First-principles data

Formula  Space group  System  Functional  Remark  Result
w-aluminium nitride  -  molybdenum in an interstitial position (Mo_i)  DFT-HSE06  the guest may have taken a host atom's site  nearest-neighbour Mo–N distance, charge state +4 1.90 angstrom
InAl7N8  Cm  Mo on Al's site, an ordered alloy, on the 4b site with 4 N neighbours at a mean 1.90 Å  DFT-HSE06  -  nearest-neighbour Mo–N distance, charge state +3 1.84 angstrom; Δr(Mo) from the lattice site, q = +3 0.04 angstrom; nearest-neighbour Mo–N distance, charge state +2 1.89 angstrom; Δr(Mo) from the lattice site, q = +2 0.08 angstrom; nearest-neighbour Mo–N distance, charge state +1 1.98 angstrom; Δr(Mo) from the lattice site, q = +1 0.15 angstrom